1. bare Ni(111) surface, ordered monolayer of the alcohol C10H5F17O (R-OH → RO* + ½ H2, R = 1H,1H,2H,2H-perfluorodecyl), 2.4 molecules per nm², 1 per cell: r2SCAN+rVV10 on rev-vdW-DF2 geometries (remark: not checked against measurements; uncertain by about 0.2 μB) adsorption-induced change in the spin magnetic moment of the ferromagnetic slab -0.1 μB per molecule